Simulation summary

1. (Ta₀.₂₅Fe₀.₇₅)₂B (space group I4/mcm), substitutionally disordered alloy: r2SCAN mixing enthalpy 131.1 meV atom⁻¹, regular-solution interaction parameter 1.049 eV per shared site, net spin magnetic moment per atom 1.10 μB per atom, calculated density 9.84 g/cm^3, relative volume of mixing ΔV_mix/V_Vegard 2.5 %
2. ScNb₀.₂₅Ta₀.₇₅O₄ (space group P2/c), substitutionally disordered alloy: r2SCAN mixing enthalpy 0.0 meV atom⁻¹, regular-solution interaction parameter -0.001 eV per shared site, calculated density 6.37 g/cm^3, relative volume of mixing ΔV_mix/V_Vegard 0.0 %
3. Hf₂Ge₀.₇₅Ga₀.₂₅ (space group I4/mcm), substitutionally disordered alloy: r2SCAN mixing enthalpy -8.9 meV atom⁻¹, regular-solution interaction parameter -0.142 eV per shared site, calculated density 12.31 g/cm^3, relative volume of mixing ΔV_mix/V_Vegard 0.0 %
4. Ca(V₀.₇₅Sc₀.₂₅)₂O₄ (space group P2₁/c), substitutionally disordered alloy: r2SCAN+U mixing enthalpy 8.8 meV atom⁻¹, regular-solution interaction parameter 0.165 eV per shared site, calculated density 4.43 g/cm^3, relative volume of mixing ΔV_mix/V_Vegard 0.1 %
5. InGaSe (89.6% In) (space group R3m), substitutionally disordered alloy: r2SCAN+rVV10 mixing enthalpy 4.3 meV atom⁻¹, regular-solution interaction parameter 0.092 eV per shared site, calculated density 5.43 g/cm^3, relative volume of mixing ΔV_mix/V_Vegard 0.0 %
6. Y₀.₂₅Gd₀.₇₅TiO₃ (space group Pnma), substitutionally disordered alloy: r2SCAN+U mixing enthalpy 0.5 meV atom⁻¹, regular-solution interaction parameter 0.012 eV per shared site, net spin magnetic moment per atom 0.85 μB per atom, calculated density 6.64 g/cm^3, relative volume of mixing ΔV_mix/V_Vegard 0.0 %
7. Ti₀.₇₅Fe₀.₂₅B (space group Pnma), substitutionally disordered alloy: r2SCAN mixing enthalpy 20.9 meV atom⁻¹, regular-solution interaction parameter 0.223 eV per shared site, calculated density 5.05 g/cm^3, relative volume of mixing ΔV_mix/V_Vegard 0.4 %
8. Pb0.875Cr0.125S (space group Fm-3m), random alloy: r2SCAN+rVV10 mixing enthalpy 54.5 meV atom⁻¹, regular-solution interaction parameter 0.996 eV per shared site, calculated density 7.25 g/cm^3, relative volume of mixing ΔV_mix/V_Vegard 1.7 %
9. Nb₅Ge₁.₅Ga₁.₅ (space group I4/mcm), substitutionally disordered alloy: r2SCAN mixing enthalpy -7.1 meV atom⁻¹, regular-solution interaction parameter -0.076 eV per shared site, calculated density 8.41 g/cm^3, relative volume of mixing ΔV_mix/V_Vegard 0.0 %
10. Nb₀.₂₅Sc₀.₇₅B₂ (space group P6/mmm), substitutionally disordered alloy: r2SCAN mixing enthalpy -73.9 meV atom⁻¹, regular-solution interaction parameter -1.182 eV per shared site, calculated density 4.47 g/cm^3, relative volume of mixing ΔV_mix/V_Vegard -1.2 %
11. Hf₀.₅Y₀.₅IrGe (space group Pnma), substitutionally disordered alloy: r2SCAN mixing enthalpy 20.8 meV atom⁻¹, regular-solution interaction parameter 0.250 eV per shared site, calculated density 12.59 g/cm^3, relative volume of mixing ΔV_mix/V_Vegard 0.0 %
12. Y₀.₂₃₈La₀.₇₆₂OF (space group P4/nmm), substitutionally disordered alloy: r2SCAN mixing enthalpy 15.7 meV atom⁻¹, regular-solution interaction parameter 0.259 eV per shared site, calculated density 5.80 g/cm^3, relative volume of mixing ΔV_mix/V_Vegard 0.2 %
13. Pb0.745Ca0.255S (space group Fm-3m), random alloy: r2SCAN+rVV10 mixing enthalpy 11.8 meV atom⁻¹, regular-solution interaction parameter 0.125 eV per shared site, calculated density 6.42 g/cm^3, relative volume of mixing ΔV_mix/V_Vegard 0.5 %
14. WS1.25Se0.75 (space group P63/mmc), random alloy: r2SCAN+rVV10 mixing enthalpy 2.1 meV atom⁻¹, regular-solution interaction parameter 0.013 eV per shared site, calculated density 8.18 g/cm^3, relative volume of mixing ΔV_mix/V_Vegard 0.5 %
15. Pt₀.₅Rh₀.₅ (space group Fm3̄m), substitutionally disordered alloy: r2SCAN mixing enthalpy -15.6 meV atom⁻¹, regular-solution interaction parameter -0.062 eV per shared site, calculated density 17.05 g/cm^3, relative volume of mixing ΔV_mix/V_Vegard 0.1 %
16. InAlN (50% In) (space group P6₃mc), substitutionally disordered alloy: r2SCAN mixing enthalpy 66.4 meV atom⁻¹, regular-solution interaction parameter 0.531 eV per shared site, calculated density 5.52 g/cm^3, relative volume of mixing ΔV_mix/V_Vegard -0.3 %
17. Pb₀.₄₉₁Sr₀.₅₀₉S (space group Fm3̄m), substitutionally disordered alloy: r2SCAN+rVV10 mixing enthalpy 2.9 meV atom⁻¹, regular-solution interaction parameter 0.023 eV per shared site, calculated density 5.52 g/cm^3, relative volume of mixing ΔV_mix/V_Vegard 0.3 %
18. Co0.25Ni0.75Si (space group P213), random alloy: r2SCAN mixing enthalpy -17.4 meV atom⁻¹, regular-solution interaction parameter -0.186 eV per shared site, calculated density 6.61 g/cm^3, relative volume of mixing ΔV_mix/V_Vegard -0.6 %
19. Zr₀.₂₃₃Y₀.₇₆₇N (space group Fm3̄m), substitutionally disordered alloy: r2SCAN mixing enthalpy -9.5 meV atom⁻¹, regular-solution interaction parameter -0.106 eV per shared site, net spin magnetic moment per atom 0.00 μB per atom, calculated density 6.18 g/cm^3, relative volume of mixing ΔV_mix/V_Vegard -0.9 %
20. SrV₀.₅Ru₀.₅O₃ (space group Pm3̄m), substitutionally disordered alloy: r2SCAN+U mixing enthalpy -17.4 meV atom⁻¹, regular-solution interaction parameter -0.348 eV per shared site, net spin magnetic moment per atom 0.25 μB per atom, calculated density 5.96 g/cm^3, relative volume of mixing ΔV_mix/V_Vegard 0.1 %
21. Ni₀.₇₅Mg₀.₂₅PdF₆ (space group R3̄), substitutionally disordered alloy: r2SCAN+U mixing enthalpy 0.2 meV atom⁻¹, regular-solution interaction parameter 0.011 eV per shared site, net spin magnetic moment per atom 0.19 μB per atom, calculated density 4.77 g/cm^3, relative volume of mixing ΔV_mix/V_Vegard -0.1 %
22. Zr₂Si₀.₂₅Rh₀.₇₅ (space group I4/mcm), substitutionally disordered alloy: r2SCAN mixing enthalpy 17.1 meV atom⁻¹, regular-solution interaction parameter 0.273 eV per shared site, net spin magnetic moment per atom 0.00 μB per atom, calculated density 7.51 g/cm^3, relative volume of mixing ΔV_mix/V_Vegard -0.5 %
23. GaSbP (24.4% P) (space group F4̄3m), substitutionally disordered alloy: r2SCAN+rVV10 mixing enthalpy 37.6 meV atom⁻¹, regular-solution interaction parameter 0.407 eV per shared site, calculated density 5.37 g/cm^3, relative volume of mixing ΔV_mix/V_Vegard -0.2 %
24. Mo₀.₂₅Ta₀.₇₅Se₂ (space group P6₃/mmc), substitutionally disordered alloy: r2SCAN+rVV10 mixing enthalpy 7.0 meV atom⁻¹, regular-solution interaction parameter 0.112 eV per shared site, calculated density 8.01 g/cm^3, relative volume of mixing ΔV_mix/V_Vegard -0.2 %